Q: What does r2SCAN+rVV10 give for the Nb(110)/Sr-terminated SrZrO₃(010) (orthorhombic perovskite type) interface (remark: this method failed a lab check: a work of adhesion's change between two substrates)?
A: The work of separation is 1.30 J/m², the work of adhesion (at most twice the metal's surface energy) is 1.30 J/m² and the contact angle is 118 degrees.

Q: What does r2SCAN+rVV10 give for orthorhombic Ru₄Si₃(001)/tetragonal Th₂N₂Te(102) (remark: this method failed a lab check: work of separation)?
A: The work of separation is 1.79 J/m².

Q: What does r2SCAN+rVV10 give for cubic LiCl(100)/rock-salt LiF(100)?
A: The work of separation is 0.224 J/m², the shortest distance across is 2.05 Å and the interface dipole is 0.969 eV.

Task: estimate the r2SCAN+rVV10 result for rock-salt MgO(100)/chalcopyrite ZnSnSb₂(100).
Answer: work of separation 0.187 J/m², shortest distance across 3.17 Å and interface dipole -0.123 eV